{"formula": "cesium hexafluoronickelate(IV)", "sg": "Fm-3m", "xc": "r²SCAN+U", "volume [Å³/atom]": 19.6}
{"formula": "gamma′-tetrairon nitride", "sg": "Pm-3m", "xc": "r2SCAN", "site magnetic moment (max.) [μ_B]": 3.12, "magnetization [T]": 2.33, "magnitude of the spin polarisation of the Fermi-level density of states [%]": 60, "energy change from FM to the most stable non-FM ordering [meV per magnetic atom]": 272, "experiment": "ordered moment = 3 μB (for Fe, corner site), saturation magnetisation = 1.75 T (293 K)"}